Computed values

r2SCAN gives a Zn atom (bonded to 4 O; 3.29 Å from the defect) at an O vacancy (charge +2; the missing O was bonded to 4 In; nearest metals In at 2.2 Å, In at 2.5 Å, In at 2.6 Å, In at 2.6 Å and Zn at 2.9 Å) in amorphous In-Zn oxide (In:Zn = 1:3) (remark: not checked against measurements; a learned potential made the glass; without the cell's charged background, about 0.2 eV higher per unit of positive charge; with the core hole its sign may differ) an initial-state Zn 1s core-level binding energy shift relative to the Zn average in the defect-free film of 0.01 eV and an initial-state Zn 1s core-level binding energy shift relative to the same atom in the defect-free structure of 0.17 eV.